Calculated properties

At the HISS level, one Cl atom replacing one O atom in a-InGaZnO4 cooled at a rate of 270 K ps⁻¹ (O site with bonds of 1.87 Å to Ga, 2.03 and 2.05 Å to Zn and 2.26 Å to In before substitution) (remark: a learned potential made the glass; not checked against measurements; one site in one model; one of its charges may have a lower form; includes a lasting rearrangement of the glass) shows a transition level (1+/1-) below E_c of -0.07 eV.

According to HSE06, H at an interstitial site in amorphous In-W oxide (In:W = 14:1 at. ratio) (number of atoms: 156, sample index: 4) (remark: a learned potential made the glass; not checked against measurements; the RPA puts such levels lower in energy) has a conduction band minimum minus the (+1/-1) transition level from the lowest formation energy over sites in each charge state (only the hydride included for -1) of -1.17 eV.

At the DD-PBE0 level, interstitial oxygen in amorphous indium gallium zinc oxide (In:Ga:Zn = 3:2:1) (site where the defect resides as a peroxide in charge state 0, first O coordinated by In (2.11, 2.34, 2.56 Å), second O by In (2.17, 2.26, 2.31 Å)) (remark: a learned potential made the glass; not checked against measurements, and a related check on crystals missed; a single hole may be bound too weakly; one site in one model; a lower form exists; includes a lasting rearrangement of the glass) shows a double acceptor level (1-/2-) below E_c of 1.55 eV and a double acceptor level (1-/2-) above E_v of 1.81 eV.

At the DD-PBE0 level, interstitial O in amorphous In-Ga-Zn oxide (In:Ga:Zn = 4:2:3) (at a site where it rests at charge 0 as a peroxide ion, with O bonded to Zn at 1.91 Å, In at 2.18 Å, and O bonded to In at 2.22 Å, In at 2.28 Å, In at 2.31 Å) (remark: a learned potential made the glass; not checked against measurements, and a related check on crystals missed; a single hole may be bound too weakly; one site in one model; a lower form of another sort isn't counted) shows an acceptor level (0/1-) below E_c of 1.12 eV, a double acceptor level (1-/2-) below E_c of 1.79 eV, an acceptor level (0/1-) above E_v of 1.88 eV and a double acceptor level (1-/2-) above E_v of 1.21 eV.

According to r2SCAN, interstitial H in amorphous In-Ti oxide (In:Ti = 5:1) (155-atom sample no. 5) (remark: a learned potential made the glass; not checked against measurements; the RPA puts such levels lower in energy) has a conduction band minimum minus the (+1/-1) transition level from the lowest formation energy over sites in each charge state (only the hydride included for -1) of -1.03 eV and an E_C − ε(+1/-1) with each charge state at its lowest-energy site of -0.68 eV.

At the dielectric-dependent range-separated hybrid r2SCAN level, Hf on B's site in free-standing monolayer h-BN (remark: depends on the cell's size; the electrons may not be bound; the conduction band edge is a weakly bound state; such values missed their lab check) shows an acceptor level (0/1-) below E_c of 0.60 eV.

According to r2SCAN, an O vacancy filled by one H in amorphous In-Sn-Zn oxide, In:Sn:Zn atomic ratio 4:1:1 (averaged over sites) (remark: a learned potential made the glass; not checked against measurements; the RPA puts such levels lower in energy; some of its traps are shallow in r2SCAN, and may ionise in a larger cell; leaves out sites that trap nothing; at some sites another trap is over 1 eV lower) has a transition level (1+/1-) below E_c of -1.22 eV and a CTL (+1/-1) depth from the CBM, including any downhill hop at each charge of -1.47 eV.

At the DD-PBE0 level, Cl on O's site in amorphous Ga-Zn oxide (Ga:Zn = 1:2) (at an O site originally bonded to Ga at 1.92 Å, Zn at 1.96 Å, Zn at 1.99 Å, Zn at 2.09 Å) (remark: a learned potential made the glass; not checked against measurements; one site in one model; one of its charges may have a lower form; includes a lasting rearrangement of the glass) shows a transition level (1+/1-) below E_c of -0.10 eV.

At the r2SCAN level, chlorine incorporated in place of oxygen in an amorphous Ga-Zn-O network (Ga-to-Zn ratio of 5 to 1) (Ga–O bond distances of 1.85, 1.85 and 1.89 Å at this oxygen site before the defect is introduced) (remark: a learned potential made the glass; not checked against measurements; one site in one model; the ion has left its site, so it's more like an interstitial near a neutral vacancy; a lower form of another sort isn't counted) shows a transition level (1+/1-) below E_c of 0.04 eV.

At the HSE06 level, interstitial hydrogen in amorphous indium silicon zinc oxide (In:Si:Zn = 3:1:2) (number of atoms: 145, sample index: 6) (remark: a learned potential made the glass; not checked against measurements; the RPA puts such levels lower in energy) shows a conduction band minimum minus the (+1/-1) transition level from the lowest formation energy over sites in each charge state (only the hydride included for -1) of -0.69 eV and an E_C − ε(+1/-1) with each charge state at its lowest-energy site of -0.30 eV.

At the HSE06 level, interstitial oxygen in amorphous indium gallium zinc oxide (In:Ga:Zn = 4:1:1) (at a site where it rests at charge 0 as a peroxide ion, with O bonded to In at 2.32 Å, In at 2.35 Å, Zn at 2.49 Å, and O bonded to In at 2.24 Å, In at 2.27 Å, In at 2.62 Å) (remark: a learned potential made the glass; not checked against measurements, and a related check on crystals missed; the RPA puts such levels lower in energy; one site in one model; includes a lasting rearrangement of the glass) shows a transition level (0/2-) below E_c of 0.64 eV.